[PBE+D3(BJ)] cotunnite-type calcium dihydride, -1.6% (010) biaxial strain: calculated min. direct gap = 3.710 eV
[revPBE+D3(BJ)] AgBiSeTe (R3m), +1.2% biaxial strain in the (11-20) plane: calculated min. direct gap = 0.768 eV